* monoclinic neptunium disilicide in C2/c, #15, neutral silicon vacancy, in the silicon-rich limit, using a cell of 24 atoms: PET-OMat-S (machine-learned potential) formation enthalpy 0.5 eV